First-principles data

GW (G0W0@PBEsol) gives monoclinic BaTa₂Se₂S₄ (space group Cm, No. 8) (under an applied pressure of 0.5 GPa) a theoretical smallest direct gap of 2.043 eV.
HLE17 gives cotunnite-type CaH2 (space group Pnma) a theoretical smallest direct gap of 4.699 eV.
LAK predicts that trigonal AlAsSiS (space group P3m1, No. 156) ((0001)-plane biaxial strain: +1%, cell clamped out of plane) has a theoretical smallest direct gap of 2.679 eV.
DD-RSH-CAM gives monoclinic BaPdSe₂O₆ (space group C2/c, No. 15) a theoretical smallest direct gap of 5.819 eV.